* otherwise H-passivated (110) surface of Si, band of the Si-H stretch of SiH bonded to three Si (2 modes per cell) at the reacting site before the step AsH3(g) → AsH2* + H* (at two bonded surface atoms (bare Si and bare Si)), A_cell = 1.3 nm²: r²SCAN+rVV10 (remark: not checked against measurements; this method's intensities are noisy on Si and Ge, and weak ones by twofold or more) surface-normal component of the infrared intensity per cell 20 km/mol